Calculated properties

r2SCAN+rVV10 run on LiAlSi7C8 in #8 finished: density = 3.14 g/cm³, energy above competing phases = 96 meV/atom, cohesive energy = 6.14 eV/atom
DFT-r2SCAN run on Ni2Al3Si in #139 finished: density = 4.18 g/cm³, energy above competing phases = 185 meV/atom, cohesive energy = 4.47 eV/atom, states at Fermi level = 0.31 per eV per atom